Simulation summary

## adsorbate-free Ru(0001) against non-crystalline Si3N4 with 4.3 NH2 and 4.3 NH per square nanometre, initial uptake of bis(ethylcyclopentadienyl)ruthenium after the inhibitor CF3COOH (100 Pa; a layer with a one-molecule gap in each cell wherever it stays), P_prec = 10 Pa
transition-state theory on rev-vdW-DF2//r2SCAN+rVV10 (no better than guessing on published processes) results
remark: this method missed its lab check on sticking probabilities; first steps on ideal surfaces, not a film's selectivity; one patch of a glass that a learned potential made; the slab has a lower form; this approach missed its lab check on selectivity; uptake on Si3N4 may be too high
log10 of the uptake rate ratio of Ru(0001) to Si3N4 at 150 °C: 11.6